splitting of a free WSCl4 molecule into neutral WCl4 and S fragments
functional: ωB97M-V//ωB97X-D3(BJ)
remark: not checked against measurements; unsure, as CCSD(T) disagrees
ΔE_diss(0 K): 3.72 eV

monoclinic P21/c phase of Hf0.5Zr0.5O2 with 3.12 cat.% Si and an uncompensated O-vacancy site fraction of 1.56%, stress-free, one quasi-random Zr16Hf15SiO63 cell
functional: HSE
remark: not checked against measurements
mean static k value at fixed strain: 17.9
mean electronic dielectric constant: 4.53
ε_min^S (static, smallest principal value): 15.0
middle eigenvalue of the static dielectric tensor at fixed strain: 18.3
maximum principal static dielectric constant, strain-clamped: 20.3